Computed values

Ag1 Au7 In6 Sn2 [Pmm2, No. 25] / GAM / average DOS within approximately ±0.4 eV of the Fermi level 0.327 states/eV per atom
Ga3 Ir4 Mn1 [I4/mmm, No. 139], neutral Mn-site vacancy, 32-atom cell / PBEsol / average DOS within approximately ±0.4 eV of the Fermi level 0.346 states/eV per atom / spin polarisation near the Fermi level 52.20 % / total spin moment m<sub>s</sub> of the cell 11.5 μB / largest atomic spin magnetic moment 3.486 μB
Cu9 Ge1 Zn2 [P4/mmm, No. 123], neutral Cu-site vacancy (site 3 of 4), 48-atom cell / r2SCAN / average DOS within approximately ±0.4 eV of the Fermi level 0.284 states/eV per atom
Au2 In4 Ti1 Zr1 [Cmmm, No. 65] / SOGGA / average DOS within approximately ±0.4 eV of the Fermi level 0.471 states/eV per atom / enthalpy of mixing ΔH<sub>mix</sub> from the P4/mmm end members TiAuIn<sub>2</sub> and ZrAuIn<sub>2</sub> 5.489 meV atom⁻¹
Sr3Pd7Ag2 [C2/m], Ni substituting for Ag, 1 in 6 / PBEsol / average DOS within approximately ±0.4 eV of the Fermi level 0.537 states/eV per atom / spin polarisation near the Fermi level -4.57 % / total spin moment m<sub>s</sub> of the cell 0.358 μB / largest atomic spin magnetic moment 0.200 μB
B2 Cr2 Ni1 [Immm, No. 71] / r2SCAN / average DOS within approximately ±0.4 eV of the Fermi level 0.581 states/eV per atom
Al1 Cu6 Mg1 [P-6m2, No. 187] / PBEsol / average DOS within approximately ±0.4 eV of the Fermi level 0.301 states/eV per atom
Al1 Fe3 Ni4 [C2/m, No. 12] / r2SCAN / average DOS within approximately ±0.4 eV of the Fermi level 0.590 states/eV per atom / spin polarisation near the Fermi level -47.64 % / largest atomic spin magnetic moment 3.032 μB
Al6 Co2 Ni3 Rh1 [P4mm, No. 99] / PBEsol / average DOS within approximately ±0.4 eV of the Fermi level 0.464 states/eV per atom / largest atomic spin magnetic moment 0.156 μB
Nb1 O8 Ti3 [C2/m, No. 12], neutral O self-interstitial, 36-atom cell / PBEsol / average DOS within approximately ±0.4 eV of the Fermi level 0.314 states/eV per atom
TiNbSe [P4/nmm] / GFN1-xTB (tight binding) / average DOS within approximately ±0.4 eV of the Fermi level 2.545 states/eV per atom
As17 P6 Sb1 Ta12 [Cm, No. 8] / r2SCAN / average DOS within approximately ±0.4 eV of the Fermi level 0.128 states/eV per atom
C1 N3 Zr4 [P-1, No. 2], B on the C site, 1 in 4 / HSE06 / average DOS within approximately ±0.4 eV of the Fermi level 0.238 states/eV per atom
Al6 Ga2 Sr1 [P4/mmm, No. 123] / LDA / average DOS within approximately ±0.4 eV of the Fermi level 0.419 states/eV per atom
Co1 O6 Sr2 U1 [Fm-3m, No. 225] / PBEsol+U (remark: doubtful) / average DOS within approximately ±0.4 eV of the Fermi level 0.422 states/eV per atom / spin polarisation near the Fermi level -72.40 %
Ca2RhF8 [C2/m] / PBEsol / average DOS within approximately ±0.4 eV of the Fermi level 0.356 states/eV per atom / spin polarisation near the Fermi level -68.48 % / shear modulus (VRH average) 25.59 GPa / Hill-averaged Young's modulus 68.24 GPa / largest atomic spin magnetic moment 0.555 μB / Hill-averaged Poisson ratio 0.333